First-principles data

| Crystal | Case | Method | Result |
|---|---|---|---|
| gaseous SeOCl2⁻ | doublet, anion of: dichlorooxoselenium | ωB97X-D3(BJ) | q_Hirshfeld(Se) 0.30 e; q_Hirshfeld(O) -0.34 e; Hirshfeld charge on each Cl atom -0.48 e; Se Hirshfeld spin population 0.56; O Hirshfeld spin population 0.38; Hirshfeld spin population on each Cl atom 0.03 |
| gaseous SeF⁺ | triplet, cation of: selenium monofluoride | ωB97X-D3(BJ) | q_Hirshfeld(Se) 0.97 e; q_Hirshfeld(F) 0.03 e; Se Hirshfeld spin population 1.77; F Hirshfeld spin population 0.23 |
| gaseous SeI⁺ | triplet, cation of: selenium monoiodide | ωB97X-D3(BJ) | q_Hirshfeld(Se) 0.49 e; q_Hirshfeld(I) 0.51 e; Se Hirshfeld spin population 1.40; I Hirshfeld spin population 0.60 |
| gaseous SeMe(NCO)⁺ | doublet, cation of: (isocyanato)(methyl)selenium | ωB97X-D3(BJ) | q_Hirshfeld(Se) 0.61 e; Hirshfeld charge on the CH₃ ligand 0.23 e; Hirshfeld charge on the isocyanato ligand 0.16 e; Se Hirshfeld spin population 0.68; Hirshfeld spin population on CH₃ 0.06; Hirshfeld spin population on the isocyanato ligand 0.26 |